Calculated properties

Ca3ScAu4 (P4/mmm) by r2SCAN-L -> calculated band gap 0.00 eV
cubic Ga12Hf (Fm-3m) by HSE06 -> calculated band gap 0.00 eV
tetragonal CoIn3 (P4_2/mnm), ε_[110] = +1.5%, uniaxial by PBEsol -> calculated band gap 0.00 eV
monoclinic Ge4IrNiZr2 (Pm) by MS0 -> calculated band gap 0.00 eV
NiAs-type zirconium monotelluride (P6_3/mmc) by r2SCAN -> calculated band gap 0.00 eV
hexagonal Co7Rh (P-6m2), (11-20) plane strained biaxially by -1.2% by PBEsol -> calculated band gap 0.00 eV
cubic AlO6RuSr2 (Fm-3m), (001) plane strained biaxially by -1% by HSE06 (remark: not the ground state) -> calculated band gap 1.74 eV
Ba4SbTe2I (F222) by HSE03 -> calculated band gap 0.72 eV